Simulation summary

[r²SCAN] amorphous InGaZnO4 quenched at 3 K/ps, In atom (bonded to 6 O; 3.72 Å from the defect) at interstitial H (charge -1; as H on metal; nearest metals Zn at 1.8 Å, In at 1.9 Å, Zn at 2.5 Å, In at 3.4 Å and Zn at 3.5 Å) (remark: not checked against measurements; a learned potential made the glass; usually not the lowest form at this charge; includes a lasting rearrangement of the glass; without the cell's charged background, about 0.2 eV higher per unit of positive charge; with the core hole its sign may differ): initial-state In 1s binding-energy shift (relative to its element's mean in the defect-free film) = -0.23 eV, initial-state In 1s binding-energy shift (relative to the same atom without the defect) = 0.17 eV
[r²SCAN] amorphous In-Zn oxide (In:Zn = 2:1), In atom (bonded to 5 O; 3.65 Å from the defect) at interstitial H (charge +1; as a hydroxyl; nearest metals Zn at 2.7 Å, In at 2.7 Å, In at 2.9 Å, Zn at 3.0 Å and In at 3.2 Å) (remark: not checked against measurements; a learned potential made the glass; without the cell's charged background, about 0.2 eV higher per unit of positive charge; with the core hole its sign may differ): initial-state In 1s binding-energy shift (relative to its element's mean in the defect-free film) = -0.27 eV, initial-state In 1s binding-energy shift (relative to the same atom without the defect) = -0.15 eV
[r²SCAN] amorphous In2O3, In atom (bonded to 5 O; to 6 O without the defect; 3.41 Å from the defect) at interstitial H (charge -1; as a hydroxyl; nearest metals In at 2.7 Å, In at 2.9 Å, In at 2.9 Å, In at 3.0 Å and In at 3.2 Å) (remark: not checked against measurements; a learned potential made the glass; the structure isn't a minimum in HSE06; it may ionize in a larger cell; metals trap two of the electrons, and in HSE06 such forms are almost never as stable as charge +1; includes a lasting rearrangement of the glass; without the cell's charged background, about 0.2 eV higher per unit of positive charge; with the core hole its sign may differ): initial-state In 1s binding-energy shift (relative to its element's mean in the defect-free film) = -0.04 eV, initial-state In 1s binding-energy shift (relative to the same atom without the defect) = 0.17 eV
[r²SCAN] a-InGaZnO (In:Ga:Zn = 4:2:3), In atom (with a share of the trapped electrons; neighbours O at 2.12, 2.20, 2.21, 2.23 and 2.29 Å; nearest metal In at 2.81 Å; 2.09 Å from the defect) at an O vacancy (charge 0; the missing O was bonded to 3 In; nearest metals In at 1.5 Å, In at 2.1 Å, In at 2.5 Å, Zn at 2.8 Å and Zn at 3.3 Å) (remark: not checked against measurements; a learned potential made the glass; with the core hole its sign may differ): initial-state In 1s binding-energy shift (relative to its element's mean in the defect-free film) = 0.01 eV, initial-state In 1s binding-energy shift (relative to the same atom without the defect) = 0.44 eV
[r²SCAN] a-InGaZnO (In:Ga:Zn = 2:1:1), In atom (bonded to 5 O and 1 H; to 5 O without the defect; 1.96 Å from the defect) at an O vacancy holding one H (charge +1; as H on metal; the missing O was bonded to 3 In and 1 Ga; nearest metals In at 2.0 Å, Ga at 2.0 Å, In at 2.7 Å, In at 3.3 Å and Ga at 3.6 Å) (remark: not checked against measurements; a learned potential made the glass; without the cell's charged background, about 0.2 eV higher per unit of positive charge; with the core hole its sign may differ): initial-state In 1s binding-energy shift (relative to its element's mean in the defect-free film) = 0.45 eV, initial-state In 1s binding-energy shift (relative to the same atom without the defect) = 0.32 eV
[r²SCAN] a-InGaZnO (In:Ga:Zn = 4:1:1), In atom (bonded to 4 O; 3.31 Å from the defect) at an O vacancy holding one H (charge +1; as H on metal; the missing O was bonded to 4 In; nearest metals In at 2.0 Å, In at 2.3 Å, In at 2.6 Å, In at 2.6 Å and In at 3.5 Å) (remark: not checked against measurements; a learned potential made the glass; without the cell's charged background, about 0.2 eV higher per unit of positive charge; with the core hole its sign may differ): initial-state In 1s binding-energy shift (relative to its element's mean in the defect-free film) = -0.22 eV, initial-state In 1s binding-energy shift (relative to the same atom without the defect) = 0.04 eV
[r²SCAN] amorphous In-Ga-Zn oxide (In:Ga:Zn = 1:2:1), In atom (with a share of the trapped electrons; neighbours O at 2.14, 2.19, 2.41 and 2.44 Å; nearest metal Ga at 2.98 Å; 1.62 Å from the defect) at an O vacancy (charge 0; the missing O was bonded to 1 In and 2 Ga; nearest metals In at 1.6 Å, Ga at 1.7 Å, Ga at 2.9 Å, In at 3.1 Å and Zn at 3.4 Å) (remark: not checked against measurements; a learned potential made the glass; includes a lasting rearrangement of the glass; with the core hole its sign may differ): initial-state In 1s binding-energy shift (relative to its element's mean in the defect-free film) = 0.13 eV, initial-state In 1s binding-energy shift (relative to the same atom without the defect) = -0.28 eV
[r²SCAN] a-InGaZnO (In:Ga:Zn = 2:1:2), In atom (bonded to 5 O; 3.24 Å from the defect) at an O vacancy (charge 0; the missing O was bonded to 1 In, 1 Ga and 1 Zn; nearest metals Zn at 1.7 Å, In at 1.8 Å, Ga at 2.4 Å, Zn at 2.9 Å and In at 3.2 Å) (remark: not checked against measurements; a learned potential made the glass; with the core hole its sign may differ): initial-state In 1s binding-energy shift (relative to its element's mean in the defect-free film) = 0.39 eV, initial-state In 1s binding-energy shift (relative to the same atom without the defect) = 0.20 eV
[r²SCAN] a-InGaZnO (In:Ga:Zn = 10:1:1), In atom (bonded to 5 O; 2.59 Å from the defect) at an O vacancy (charge +2; the missing O was bonded to 4 In; nearest metals In at 2.1 Å, In at 2.4 Å, In at 2.6 Å, In at 2.6 Å and Zn at 3.4 Å) (remark: not checked against measurements; a learned potential made the glass; without the cell's charged background, about 0.2 eV higher per unit of positive charge; with the core hole its sign may differ): initial-state In 1s binding-energy shift (relative to its element's mean in the defect-free film) = 0.12 eV, initial-state In 1s binding-energy shift (relative to the same atom without the defect) = 0.09 eV
[r²SCAN] amorphous In-Ga-Zn oxide (In:Ga:Zn = 2:1:3), In atom (bonded to 6 O; 3.65 Å from the defect) at an O vacancy holding two H (charge 0; as two H on metals; the missing O was bonded to 1 In and 2 Zn; nearest metals Zn at 2.2 Å, In at 2.2 Å, Zn at 2.4 Å, In at 2.9 Å and Zn at 3.2 Å) (remark: not checked against measurements; a learned potential made the glass; with the core hole its sign may differ): initial-state In 1s binding-energy shift (relative to its element's mean in the defect-free film) = 0.47 eV, initial-state In 1s binding-energy shift (relative to the same atom without the defect) = 0.04 eV
[r²SCAN] amorphous In-Ga oxide (In:Ga = 3:1), In atom (bonded to 5 O; to 6 O without the defect; 2.40 Å from the defect) at interstitial H (charge +1; as a hydroxyl; nearest metals In at 2.4 Å, Ga at 2.7 Å, In at 2.7 Å, In at 2.8 Å and In at 2.9 Å) (remark: not checked against measurements; a learned potential made the glass; without the cell's charged background, about 0.2 eV higher per unit of positive charge; with the core hole its sign may differ): initial-state In 1s binding-energy shift (relative to its element's mean in the defect-free film) = 0.47 eV, initial-state In 1s binding-energy shift (relative to the same atom without the defect) = 0.21 eV
[r²SCAN] non-crystalline In-Zn oxide of metal composition In:Zn = 1:3, In atom (bonded to 5 O; to 6 O without the defect; 2.67 Å from the defect) at interstitial H (charge -1; as H on metal; nearest metals Zn at 1.7 Å, Zn at 1.8 Å, In at 2.7 Å, Zn at 2.7 Å and Zn at 2.9 Å) (remark: not checked against measurements; a learned potential made the glass; usually not the lowest form at this charge; without the cell's charged background, about 0.2 eV higher per unit of positive charge; with the core hole its sign may differ): initial-state In 1s binding-energy shift (relative to its element's mean in the defect-free film) = 0.11 eV, initial-state In 1s binding-energy shift (relative to the same atom without the defect) = 0.13 eV